Calculated properties

We ran r2SCAN+rVV10 on Ta(NMe2)5 adsorbed on Si(100)-(2×1), with one Cl on each dimer atom (0.85 intact molecules per nm²) (remark: the gap nearly closes, so it's sensitive to the cell and method) and found that its E_def(surface) is 0.01 eV, its molecular deformation energy on adsorption is 0.02 eV, its adsorbate-surface interaction energy E_int at the adsorbed geometry is -0.69 eV and its nonlocal correlation contribution to the adsorption energy (dispersion) is -0.57 eV.
When CH2CHCH2 on Mo(110) is calculated with rev-vdW-DF2, the q_Bader(ads) is -0.91 e, the Δφ on adsorption at 1.12 nm² per adsorbate is -0.50 eV and the wavenumber of the stiffest harmonic adsorbate mode is 3070 cm-1.